Calculated properties

- dimerized (100) face of Si<sub>0.5</sub>Ge<sub>0.5</sub> (2×1 reconstruction, every dimer atom singly Cl-terminated), cell footprint 1.22 nm²: r2SCAN+rVV10 (remark: one random arrangement of the alloy) highest occupied level of the slab relative to vacuum -6.31 eV, conduction band minimum of the slab relative to vacuum -4.83 eV
- amorphous SiO<sub>2</sub> slab terminated with OH at an areal density of 4.1 nm⁻², etch step (*O)3SiF + H2O(g) + H2O(g) → (*O)2SiF(OH) + *OH + H2O(g) (H2O breaking the Si-O back bond, with a second H2O as the proton's relay), reacting Si: initial d(Si-F) = 1.58 Å, d(Si-O) = 1.60, 1.61, 1.63 Å, 1.61 Å bond broken, 1.45 nm² supercell: r2SCAN+rVV10 (remark: one patch of a glass that a learned potential made; one site of one small amorphous model; other bonds change too; the reference surface relaxed to a lower form; the surface is metastable, as it has a lower form) highest occupied energy level of the slab relative to vacuum after the reaction step and removal of any gaseous product -8.05 eV, slab LUMO energy vs. vacuum after reaction, with any gas-phase product removed -1.68 eV, dipole moment change Δμ<sub>z</sub> per cell (z pointing out of the surface, after minus before the step, any volatile product removed) 0.28 e Å
- Si(100)-(2×1) with mixed OH/H termination, one OH and one H on every dimer, all OH on a common side of the row, simulation cell with a 1.18 nm² cross-section parallel to the surface: r2SCAN+rVV10 valence band maximum of the slab relative to vacuum -4.90 eV, conduction band minimum of the slab relative to vacuum -3.56 eV
- β-Si3N4(0001) with 6.0 NH2 and 6.0 NH per nm², 1.50 nm² cell: HSE06//r2SCAN+rVV10 valence band maximum of the slab relative to vacuum -4.84 eV, conduction band minimum of the slab relative to vacuum -0.63 eV